ordered Ga$_{0.5}$Al$_{0.5}$N [No. 8], ordered Cm structure with 56% unlike-atom pairs by SevenNet-l3i5 (machine-learned potential) → heat of formation -0.98 eV/atom
CoAu$_{2}$Ag [No. 12] by EAM (force field) (remark: without LO-TO splitting) → ω$_{max}$(Γ) 193 1/cm
PbSrHf2O6 [P-6m2] by LAK → effective mass of electrons 0.52 m₀
monoclinic Cd4SSeTe2 [Pm], under biaxial strain of -1.2% in the (001) plane by HSE → theoretical E$_{g}$^dir 0.724 eV